- InGa2TeSe2 (Cm), sheet, 1 layer: MACE-MPA-0+D3(BJ) (machine-learned potential) cleavage energy 0.3 J m⁻²
- SnGe$_{9}$Si$_{2}$ (Cm), gallium dopant on a germanium site (site 4 of 9), 1 out of 27: MS-PBEl calculated energy of the lowest unoccupied state relative to the highest occupied state 0.000 eV
- palladium silicide (Pd$_{2}$Si) (P31m), cobalt dopant on a palladium site (4-fold site), 1 out of 18: r2SCAN ΔE$_{sub}$ 0.9 eV
- hafnium molybdenum nitride (HfMoN$_{2}$) (P$\bar{6}$m2): SevenNet-0 (machine-learned potential) (remark: doubtful: it relaxed to a cell whose proportions differ from the given one's by over 8%) bulk modulus K 302 GPa